First-principles data

Crystal	Symmetry	System	Theory	Remark	Result
ordered NaKS₀.₅Se₀.₅	P4mm	-	r²SCAN+rVV10	-	electron effective mass m* 0.30 m₀
ZnCd₂CaSe₄	R3m	-	HSE06 hybrid DFT	-	formation energy per atom -1.0 eV/atom
Na2CoO2	R-3m	-	r2SCAN meta-GGA	-	magnetization M 0.7 μ_B/atom
Si7C	Amm2	-1% biaxial strain in the (010) plane	GGA-PBEsol	-	average DOS within approximately ±0.2 eV of the Fermi level 0.124 states/eV per atom; strain energy Es 2.048 meV atom⁻¹; ⟨σ∥⟩ (tension positive) -1.903 GPa
InLu₃O₄F₄	P1	-	DFT-LDA	doubtful: it includes the strain energy of another functional's geometry	enthalpy of mixing ΔH_mix from the P21/c end members InOF and LuOF 15.37 meV atom⁻¹
YLiC	F4̄3m	-	GGA-PBEsol	doubtful	static k value 19
elpasolite Cs2KScCl6	Fm-3m	-	HSE06 hybrid DFT	-	theoretical band gap Eg 5.7 eV
Al₂Ga₂N₃P	Cmm2	-	GGA-PBEsol	without LO-TO splitting	highest Γ-point phonon frequency 593 cm^-1
HgAgCsSe₂	I4̄m2	-	r2SCAN meta-GGA	-	average volume per atom 29 A^3/atom
Bi₂Ni₂LaMg	P3̄m1	-	TM	-	average volume per atom 21 A^3/atom
WSnV₂S₈	Pmm2	-	PBEsol+DMFT	-	largest lasting magnetic moment of any d shell in the paramagnetic regime 0.921 Bohr magnetons; largest unscreened (instantaneous) d-shell local moment 1.926 Bohr magnetons; quasiparticle mass enhancement 1.854
SnB2ZrS3O3	P1	-	MACE-MPA-0 (machine-learned potential)	-	formation energy per atom -1.6 eV/atom
ordered Hf₀.₂₅Zr₀.₇₅Se₁.₅Te₀.₅	P3m1	biaxially strained by +0.75% in the (0001) plane	rev-vdW-DF2	-	theoretical band gap Eg 0.0 eV
GaAsSiS	P3m1	-	HSE06+D3(BJ)	-	formation energy per atom -0.4 eV/atom
Cs₃F₂Cl	P3̄m1	-	DFT-LDA	doubtful: it includes the strain energy of another functional's geometry	formation energy per atom -2.6 eV/atom
ZnNi₄Zr	F4̄3m	-	PBEsol+DMFT	-	largest lasting magnetic moment of any d shell in the paramagnetic regime 0.072 Bohr magnetons; largest unscreened (instantaneous) d-shell local moment 1.003 Bohr magnetons; quasiparticle mass enhancement 1.388